* praseodymium iridium silicide (PrIrSi) (space group P4/nmm, No. 129): HSE06 calculated electronic band gap 0.00 eV